{"compound": "CuFeSi₄", "space_group": "R3̄m", "method": "PET-OMat-S (machine-learned potential)", "elastic constant C44 [GPa]": 52.40}
{"compound": "GeSi3C3Sn", "space_group": "P3m1", "method": "LDA", "remark": "doubtful: it includes the strain energy of another functional's geometry", "formation energy [eV per atom]": 0.25}
{"compound": "LaP₂Y", "space_group": "P4/mmm", "method": "LDA", "density of states within about 0.2 eV of the Fermi level [states/eV per atom]": 0.111, "shear modulus (Hill average) [GPa]": 56.32, "Young's modulus (Hill average) [GPa]": 139.4, "elastic constant C11 [GPa]": 158.2, "elastic constant C12 [GPa]": 79.14, "elastic constant C13 [GPa]": 27.08}
{"compound": "ZrGeSi4N8", "space_group": "Pm", "system": "-1.2% biaxial strain in the (001) plane", "method": "PBE", "longest distance from N to its first shell of neighbours [Å]": 1.890, "strain normal to the (001) plane [%]": 0.889}
{"compound": "Ag₃Co₂CuSn₂", "space_group": "Amm2", "method": "PET-OMat-S (machine-learned potential)", "lowest optical phonon at the zone centre (negative if imaginary) [cm⁻¹]": 56.02}
{"compound": "ordered Sr₀.₅Ca₀.₅RuO₃", "space_group": "I4̄2m", "method": "LDA", "volume [Å³ per atom]": 11.3}
{"compound": "HfS₅Se₅V₄", "space_group": "P3m1", "system": "P = 4 GPa", "method": "PBE+D3(BJ)", "lattice constant a [Å]": 3.276, "lattice constant c [Å]": 27.60, "density [g/cm³]": 6.067, "mean distance to the nearest neighbour [Å]": 2.421, "shortest distance from S to its first shell of neighbours [Å]": 2.338, "longest distance from S to its first shell of neighbours [Å]": 2.356}
{"compound": "ordered HgS₀.₂₅Se₀.₇₅", "space_group": "Pm", "method": "SevenNet-0 (machine-learned potential)", "formation energy [eV per atom]": -0.19}
{"compound": "FeInPt₂", "space_group": "P4/mmm", "method": "PBE", "net magnetic moment [μB per atom]": 0.00}
{"compound": "CoFe₂Rh", "space_group": "P4/mmm", "method": "PET-OMat-S (machine-learned potential)", "volume [Å³ per atom]": 12.6}
{"compound": "Ge₂Pt₃SiTi₃", "space_group": "P3m1", "method": "PBE", "volume [Å³ per atom]": 17.6}
{"compound": "HfMo₂Se₅Te", "system": "isolated sheet", "method": "r2SCAN", "work function [eV]": 5.07}
{"compound": "ordered In₀.₇₅Ga₀.₂₅Se", "space_group": "P3m1", "system": "uniaxially strained by -1% along [0001]", "method": "r²SCAN+D3(BJ)", "theoretical band gap [eV]": 0.66}
{"compound": "Ga₅La₂Ni₅", "space_group": "Amm2", "method": "PBE", "largest spin moment on one atom [μB]": 0.000}
{"compound": "ordered Rb₀.₅K₀.₅O₄Br", "space_group": "R3m", "method": "LDA", "volume [Å³ per atom]": 17.8}
{"compound": "LuO₄Ta", "space_group": "P4̄m2", "method": "PBEsol", "formation energy [eV per atom]": -3.12}
{"compound": "CoMnNiPd", "space_group": "Pmm2", "system": "under biaxial strain of +4.5% in the (001) plane, other dimensions fixed", "method": "MACE-MPA-0 (machine-learned potential)", "energy relative to the unstrained cell [meV/atom]": 58.47, "mean in-plane stress, positive in tension [GPa]": 14.19}
{"compound": "Co₂PRh₃Sn₂", "space_group": "Pbam", "method": "PBE", "volume [Å³ per atom]": 14.8}
{"compound": "O₈Ti₂VW", "space_group": "C222", "system": "uniaxially strained by +2.4% along [010]", "method": "SCAN", "net magnetic moment [μB per atom]": 0.24}
{"compound": "CNTi₂", "space_group": "R3̄m", "system": "applied [0001]–[112̄0] shear of +4.5%", "method": "optB88-vdW", "theoretical band gap [eV]": 0.00}
{"compound": "beta-quartz O₂Si", "system": "biaxially strained by -1.2% in the (101̄0) plane", "method": "BLYP", "theoretical band gap [eV]": 5.79, "observed": "unstrained O2Si (phase not stated): band gap = 9.0 eV (indirect)"}
{"compound": "L11 CuPt", "space_group": "R3̄m", "method": "PBE", "formation energy [eV per atom]": -0.16}
{"compound": "C₃Si₂Sn", "space_group": "P3m1", "method": "PBEsol", "remark": "doubtful: it includes the strain energy of another functional's geometry", "formation energy [eV per atom]": 0.22}
{"compound": "famatinite-type AsCu₃Se₄", "system": "+3% uniaxial deformation along [100], cell otherwise fixed", "method": "r2SCAN", "density of states within about 0.2 eV of the Fermi level [states/eV per atom]": 0.293, "energy relative to the unstrained cell [meV/atom]": 5.048, "uniaxial stress, positive in tension [GPa]": 2.595}
{"compound": "SnSi5", "space_group": "P-3m1", "method": "LDA", "volume [Å³ per atom]": 21.5}
{"compound": "PtSbSe₃", "space_group": "C2/m", "method": "vdW-DF2", "density of states within about 0.2 eV of the Fermi level [states/eV per atom]": 0.493}
{"compound": "ilmenite FeO₃Ti", "space_group": "R3̄", "method": "PBE", "remark": "doubtful: it includes the strain energy of another functional's geometry", "formation energy [eV per atom]": -2.31, "observed": "formation enthalpy = -1235 kJ/mol, or -2.56 eV/atom (trigonal, 298 K)"}
{"compound": "NbW3S8", "space_group": "Pmm2", "method": "rev-vdW-DF2", "density [g/cm³]": 6.851, "mean distance to the nearest neighbour [Å]": 2.422, "lattice constant a [Å]": 3.210, "lattice constant b [Å]": 12.22, "lattice constant c [Å]": 5.565, "mean distance from the S site to its 3 nearest neighbours [Å]": 2.429}
{"compound": "Ag₂MgSc", "space_group": "Fm3̄m", "system": "biaxially strained by -1.2% in the (110) plane", "method": "PBE", "density of states within about 0.2 eV of the Fermi level [states/eV per atom]": 0.719, "mean Fermi velocity [10⁵ m/s]": 4.873, "energy relative to the unstrained cell [meV/atom]": 2.791, "mean in-plane stress, positive in tension [GPa]": -1.954}
{"compound": "SrWO2Se", "space_group": "P4/mmm", "method": "revPBE", "density of states within about 0.2 eV of the Fermi level [states/eV per atom]": 0.536}
{"compound": "Ca₅OTe₄", "space_group": "I4/mmm", "method": "PBEsol", "formation energy [eV per atom]": -1.73}
{"compound": "ordered Sc₀.₆Al₀.₄N", "space_group": "I4/mmm", "method": "PBEsol", "volume [Å³ per atom]": 10.2}